DFT results

Within DFT-PBEsol, pyrochlore lead pyrotantalate (Fd-3m) is found to have a theoretical density of 9.652 g cm⁻³, an average nearest-neighbor distance ⟨d_NN⟩ of 2.085 Å, a lattice parameter a of 10.69 Å and a Pb-site bond length averaged over the 2 nearest neighbours of 2.315 Å.
scandium monogermanide (Cmcm) was studied in DFT-PBE, where its N(E) within ~0.2 eV of E_F equals 0.516 states/eV per atom and its ⟨v_F⟩ equals 4.410 10⁵ m/s.
NaSc2FeO6 (R-3) (on the lattice of NaLa2FeO6) was studied in DFT-r2SCAN, where its net magnetic moment μ equals 0.30 μB per atom.
Within optB88-vdW, TaNb6N7 (R-3) is found to have a N(E) within ~0.4 eV of E_F of 0.428 states/eV per atom.
Y3C2Br (P-3m1) (-0.75% isotropic strain within the (0001) plane) was studied in DFT (LDA), where its out-of-plane strain ε_⊥ for the (0001) orientation equals 0.454 %.
Within DFT-PBEsol, Cs2PbSnIBr5 (Pmmm) is found to have a lattice parameter a of 5.802 Å, a unit cell dimension b of 6.047 Å, a cell parameter along the c axis of 11.62 Å, a theoretical density of 4.555 g cm⁻³ and an average nearest-neighbor distance ⟨d_NN⟩ of 3.133 Å.
Within DFT-PBEsol, AgMgBO3 (C2/c) (in the NaMgBO3 lattice) is found to have a lowest optical-branch frequency at the BZ center (negative for an imaginary mode) of -182.3 cm⁻¹, a mean clamped-ion dielectric constant of 4.047 and a direction-averaged n(0) of 2.012.
Within DFT-r2SCAN, an atomically thin sheet of GeInSbTe4 (remark: doubtful) is found to have an EA of 4.94 eV.
In2Ga3AlN6 (Cm) was studied in HSE06@PBE, where its computed lowest direct band-gap energy E_dir equals 2.147 eV.
Within PBE+D3(BJ), W3ReS8 (P-6m2) (at p = 0.5 GPa) is found to have a lattice parameter a of 3.147 Å, a cell parameter along the c axis of 23.95 Å, a theoretical density of 8.033 g cm⁻³, an average nearest-neighbor distance ⟨d_NN⟩ of 2.403 Å and a W-site bond length averaged over the 6 nearest neighbours of 2.406 Å.
Li6CoPb2 (P-62m) was studied in MACE-MPA-0 (machine-learned potential), where its enthalpy of formation equals -0.01 eV/atom.
Within revPBE, AgCoAl (I4mm) is found to have a N(E) within ~0.2 eV of E_F of 0.478 states/eV per atom.
SrFeO2 (P4/mmm) (in the CaFeO2 lattice) was studied in DFT-PBE, where its net magnetic moment μ equals 0.78 μB per atom.
Within DFT-PBE, PbCdS2 (P3m1) (at 1.5 GPa) is found to have a m_e* of 0.41 m_e.
Within DFT-PBEsol, Li2CuAlAs2 (R3m) (at p = 10 GPa) is found to have a volume of 14.7 Å³ per atom.
Within optB88-vdW, Co3NiSi4 (R3) is found to have a N(E) within ~0.2 eV of E_F of 0.387 states/eV per atom.